Computed values

## GeSi2 (001) surface [#15], 12.9 Å film, hydrogen-capped
AM05 results
ionization energy: 4.30 eV

## NbWSe4 [P-3m1], Bi substituting for Nb, 16.7% Bi
r²SCAN+rVV10 results
lattice constant a: 3.422 Å
lattice constant c: 26.09 Å
mean distance from the doped site to its 6 nearest neighbours: 2.843 Å
change in volume per atom: 2.469 %

## FeSb (10-10) surface [#194], 6.8 Å film
PBEsol results
work function: 4.64 eV

## ordered Sn0.5Ge0.5Se0.25S1.75, two-dimensional crystal
PBE+D3(BJ) results
remark: doubtful
electron affinity: 5.54 eV